DFT results

Formula  Symmetry  Case  Theory  Remark  ΔEf [eV]
Ga4BAs3Sb2  R3m, no. 160  neutral V_As (site 1 of 3), 40-atom cell, from the pure elements  BEEF-vdW  doubtful: it includes the strain energy of another functional's geometry  1.3
PtPbAsO6  P312, no. 149  neutral Pb_i, 27-atom cell, from the pure elements  HSE  doubtful: it includes the strain energy of another functional's geometry  0.2
Ta4AlSi  P4/mcc, no. 124  neutral V_Si, 24-atom cell, from the pure elements  r2SCAN-L  doubtful: it includes the strain energy of another functional's geometry  3.1
Ti3Co2Pd2As4  Pm, no. 6  neutral V_As (next to 3 Co, 1 Pd and 4 Ti), 33-atom cell, from the pure elements  r²SCAN  -  3.2